ordered HgSe0.4Te0.6 (R3m), +1% biaxial strain in the (001) plane
functional: DFT-PBE
cell parameter along the c axis: 55.82 Å
mass per unit volume: 7.375 g/cm3
average nearest-neighbour interatomic distance: 2.785 Å
shortest center-to-vertex distance in the Te coordination polyhedron: 2.860 Å
d_max from Te to its first coordination shell: 2.884 Å
out-of-plane strain normal to (001): -0.729 %